First-principles data

| formula | symmetry | functional | remark | net magnetic moment μ [Bohr magnetons per atom] |
|---|---|---|---|---|
| NiSiBr6 | #123 | LDA+U | doubtful | 0.21 |
| Ba3CaMn4O12 | #164 | DFT-PBE | not the ground state | 0.60 |
| LaGd3O6 | Pm | DFT-r2SCAN | - | 2.10 |
| NaFeS2O8 | #164 | PBE+U | - | 0.00 |